Compound	System	Method	Remark	lg K for complex formation at 25 °C
binding of the C$_{5}$H$_{7}$O$_{2}$⁻ anion to [Zn(H$_{2}$O)$_{6}$]²⁺ yielding [Zn(C$_{5}$H$_{7}$O$_{2}$)(H$_{2}$O)$_{4}$]⁺ + 2 H$_{2}$O in water	ligand, in any protonation state: acetylacetonate	ωB97M-V/SMD//B3LYP-D4 with 12 explicit outer waters plus a DLPNO-CCSD(T) correction found without them	the same calculation in ωB97M-V/SMD missed its lab check; the method's mean absolute error on like measurements is 2.3 log units	8.8